First-principles data

amorphous InGaZnO4 (cooled at 3 K/ps), O atom (bonded to 2 In, 1 Ga and 1 Zn; to 2 In and 1 Ga without the defect; 2.16 Å from the defect) at an O vacancy holding one H (charge -1; as H on metal; the missing O was bonded to 2 In and 1 Zn; nearest metals In at 1.8 Å, In at 1.8 Å, Zn at 2.0 Å, Ga at 3.0 Å and Ga at 3.4 Å)
functional: r2SCAN
remark: not checked against measurements; a learned potential made the glass; metals trap two of the electrons, and in HSE06 such forms are almost never as stable as charge +1; without the cell's charged background, about 0.2 eV higher per unit of positive charge; with the core hole its sign may differ
initial-state O 1s core-level binding energy shift relative to the O average in the defect-free film: 0.40 eV
initial-state O 1s core-level shift (CLS) from the same atom's binding energy in the pristine structure: 0.52 eV